{"formula": "Hf2N6Zr3", "sg": "C2/m", "case": "temperature: 2400", "xc": "PET-MAD", "linear thermal expansivity α averaged over 300–2400 K in MD with a foundation potential [ppm/°C]": 9.6, "α_max − α_min among the a, b and c axes (300 K to 2400 K, uMLIP-MD) [ppm/°C]": 0.9}
{"formula": "Al3BNb5", "sg": "P63/mcm", "case": "temperature: 2400", "xc": "PET-MAD", "linear thermal expansivity α averaged over 300–2400 K in MD with a foundation potential [ppm/°C]": 9.3, "α_max − α_min among the a, b and c axes (300 K to 2400 K, uMLIP-MD) [ppm/°C]": 2.6}